Simulation summary

PET-OMat-S (machine-learned potential) predicts that Rh3CuZn2 in Cmmm, No. 65 has a B_0 of 172 GPa.

HISS gives Ti2Bi(100) in I4/mmm, No. 139 (8.1 Å thick film) (remark: doubtful: the cells may differ in a second way, such as a distortion that only some of them made, so their differences needn't come from the stated change) a work function of 4.1 eV.